| crystal | space group | system | theory | cell volume per atom [Å³/atom] |
|---|---|---|---|---|
| La$_2$WO$_7$ | P2$_1$2$_1$2$_1$, No. 19 | - | r2SCAN+rVV10 | 13 |
| Li6O2(O2) | C2/m | - | r²SCAN | 8 |
| Ta$_2$Se$_5$ | P2$_1$/m, No. 11 | treated as non-magnetic | r2SCAN+rVV10 | 23 |
| Be$_2$SiON$_2$ | Pmc2$_1$, No. 26 | - | r²SCAN | 8 |
| Sn$_2$Au$_7$C | P-1, No. 2 | - | r²SCAN | 19 |
| ZnFeMoO4 | Imma | - | r2SCAN+U | 11 |
| AgMn2AlTe4 | I-4 | - | r2SCAN+rVV10 | 31 |
| TiZn$_2$Sr$_2$N$_4$ | P-1, No. 2 | - | r²SCAN | 15 |
| WAg$_2$CaS$_4$ | P1, No. 1 | - | r²SCAN | 23 |
| Ag$_3$V$_4$Ba$_3$ | R3m, No. 160 | - | r²SCAN | 28 |
| RhFeSc$_2$ | Fm-3m, No. 225 | - | r²SCAN | 16 |
| Sn$_2$Sc$_2$O$_5$ | Pcca, No. 54 | - | r2SCAN+rVV10 | 15 |